## PdPtRhNb in I-4m2, #119
r²SCAN+SOC results
atomic volume: 15.1 Å^3/atom

## AlV6Ge in Pm-3, #200
PBEsol results
atomic volume: 13.2 Å^3/atom